DFT results

orthorhombic Pt5AgZn6 intermetallic in Cmmm, No. 65, (010) facet, 12.0 Å film; r2SCAN+SOC; electron work function 4.83 eV